Calculated properties

* CuNiF2 [No. 166]: r2SCAN+U+rVV10 interband part of Im ε(ω) at a photon energy of 3 eV 1.7, interband part of Im ε(ω) at a photon energy of 5 eV 1.1
* Y2Hf2Sn2N [No. 139]: DFT (r2SCAN) interband part of Im ε(ω) at a photon energy of 0.5 eV 47, interband part of Im ε(ω) at a photon energy of 0.75 eV 37, interband part of Im ε(ω) at a photon energy of 1 eV 20, interband part of Im ε(ω) at a photon energy of 1.25 eV 16, interband part of Im ε(ω) at a photon energy of 1.5 eV 16, interband part of Im ε(ω) at a photon energy of 2 eV 16
* PdAl3 [No. 11]: DFT (r2SCAN) interband part of Im ε(ω) at a photon energy of 0.5 eV 64, interband part of Im ε(ω) at a photon energy of 0.75 eV 63, interband part of Im ε(ω) at a photon energy of 1 eV 57, interband part of Im ε(ω) at a photon energy of 1.25 eV 48, interband part of Im ε(ω) at a photon energy of 1.5 eV 36, interband part of Im ε(ω) at a photon energy of 2 eV 28
* Ca2PdIn3 [P63/mmc]: DFT (r2SCAN) interband part of Im ε(ω) at a photon energy of 3 eV 9.9, interband part of Im ε(ω) at a photon energy of 5 eV 5.1
* Mo2Pd3 [I4/mmm]: DFT (r2SCAN) interband part of Im ε(ω) at a photon energy of 3 eV 20, interband part of Im ε(ω) at a photon energy of 5 eV 8.7
* Sr2CaPt7B2 [No. 166]: DFT (r2SCAN) interband part of Im ε(ω) at a photon energy of 0.5 eV 43, interband part of Im ε(ω) at a photon energy of 0.75 eV 38, interband part of Im ε(ω) at a photon energy of 1 eV 48, interband part of Im ε(ω) at a photon energy of 1.25 eV 41, interband part of Im ε(ω) at a photon energy of 1.5 eV 35, interband part of Im ε(ω) at a photon energy of 2 eV 15
* PrSbTe [No. 129]: r2SCAN+rVV10 interband part of Im ε(ω) at a photon energy of 0.5 eV 6.8, interband part of Im ε(ω) at a photon energy of 0.75 eV 8.4, interband part of Im ε(ω) at a photon energy of 1 eV 13, interband part of Im ε(ω) at a photon energy of 1.25 eV 14, interband part of Im ε(ω) at a photon energy of 1.5 eV 7.3, interband part of Im ε(ω) at a photon energy of 2 eV 5.2
* MgPtIn4 [No. 63]: DFT (r2SCAN) interband part of Im ε(ω) at a photon energy of 0.5 eV 90, interband part of Im ε(ω) at a photon energy of 0.75 eV 76, interband part of Im ε(ω) at a photon energy of 1 eV 53, interband part of Im ε(ω) at a photon energy of 1.25 eV 45, interband part of Im ε(ω) at a photon energy of 1.5 eV 39, interband part of Im ε(ω) at a photon energy of 2 eV 31
* LaMgNiSi2 [No. 119]: DFT (r2SCAN) interband part of Im ε(ω) at a photon energy of 0.5 eV 5.7, interband part of Im ε(ω) at a photon energy of 0.75 eV 36, interband part of Im ε(ω) at a photon energy of 1 eV 29, interband part of Im ε(ω) at a photon energy of 1.25 eV 22, interband part of Im ε(ω) at a photon energy of 1.5 eV 20, interband part of Im ε(ω) at a photon energy of 2 eV 16
* HfNi2Ir [No. 123]: DFT (r2SCAN) interband part of Im ε(ω) at a photon energy of 0.5 eV 24, interband part of Im ε(ω) at a photon energy of 0.75 eV 26, interband part of Im ε(ω) at a photon energy of 1 eV 28, interband part of Im ε(ω) at a photon energy of 1.25 eV 26, interband part of Im ε(ω) at a photon energy of 1.5 eV 23, interband part of Im ε(ω) at a photon energy of 2 eV 31
* Mn2Se3 [No. 166]: r2SCAN+rVV10 interband part of Im ε(ω) at a photon energy of 0.5 eV 28, interband part of Im ε(ω) at a photon energy of 0.75 eV 38, interband part of Im ε(ω) at a photon energy of 1 eV 37, interband part of Im ε(ω) at a photon energy of 1.25 eV 21, interband part of Im ε(ω) at a photon energy of 1.5 eV 13, interband part of Im ε(ω) at a photon energy of 2 eV 8.6
* TiRuPtZn [No. 216]: DFT (r2SCAN) interband part of Im ε(ω) at a photon energy of 0.5 eV 43, interband part of Im ε(ω) at a photon energy of 0.75 eV 40, interband part of Im ε(ω) at a photon energy of 1 eV 38, interband part of Im ε(ω) at a photon energy of 1.25 eV 36, interband part of Im ε(ω) at a photon energy of 1.5 eV 34, interband part of Im ε(ω) at a photon energy of 2 eV 22
* Li2PtSi3 [No. 194]: DFT (r2SCAN) interband part of Im ε(ω) at a photon energy of 0.5 eV 8.4, interband part of Im ε(ω) at a photon energy of 0.75 eV 7.6, interband part of Im ε(ω) at a photon energy of 1 eV 7.7, interband part of Im ε(ω) at a photon energy of 1.25 eV 10, interband part of Im ε(ω) at a photon energy of 1.5 eV 28, interband part of Im ε(ω) at a photon energy of 2 eV 28
* CaZn2Al6 [No. 123]: DFT (r2SCAN) interband part of Im ε(ω) at a photon energy of 3 eV 15, interband part of Im ε(ω) at a photon energy of 5 eV 2.1
* SrCaSnN [No. 63]: DFT (r2SCAN) interband part of Im ε(ω) at a photon energy of 3 eV 10, interband part of Im ε(ω) at a photon energy of 5 eV 4.8
* Er3Ir3Ga8 [No. 71]: DFT (r2SCAN) interband part of Im ε(ω) at a photon energy of 3 eV 18, interband part of Im ε(ω) at a photon energy of 5 eV 9.6
* CaSc(BO3)2 [No. 148]: DFT (r2SCAN) interband part of Im ε(ω) at a photon energy of 3 eV 0.00, interband part of Im ε(ω) at a photon energy of 5 eV 0.34
* AuGeBi [C2]: r2SCAN+rVV10 interband part of Im ε(ω) at a photon energy of 3 eV 18, interband part of Im ε(ω) at a photon energy of 5 eV 6.6
* LaNi4In [F-43m]: DFT (r2SCAN) interband part of Im ε(ω) at a photon energy of 3 eV 13, interband part of Im ε(ω) at a photon energy of 5 eV 12
* La2TiRh3As4 [P-4m2]: DFT (r2SCAN) interband part of Im ε(ω) at a photon energy of 0.5 eV 45, interband part of Im ε(ω) at a photon energy of 0.75 eV 31, interband part of Im ε(ω) at a photon energy of 1 eV 21, interband part of Im ε(ω) at a photon energy of 1.25 eV 18, interband part of Im ε(ω) at a photon energy of 1.5 eV 20, interband part of Im ε(ω) at a photon energy of 2 eV 17
* Ta2NbW5 [No. 139]: DFT (r2SCAN) interband part of Im ε(ω) at a photon energy of 3 eV 19, interband part of Im ε(ω) at a photon energy of 5 eV 21
* SrCaNi3 [No. 156]: r2SCAN+rVV10 interband part of Im ε(ω) at a photon energy of 3 eV 7.0, interband part of Im ε(ω) at a photon energy of 5 eV 3.2
* Ti6ON5 [No. 12]: DFT (r2SCAN) interband part of Im ε(ω) at a photon energy of 3 eV 2.7, interband part of Im ε(ω) at a photon energy of 5 eV 4.6
* TmMn2 [No. 194]: DFT (r2SCAN) interband part of Im ε(ω) at a photon energy of 3 eV 11, interband part of Im ε(ω) at a photon energy of 5 eV 6.1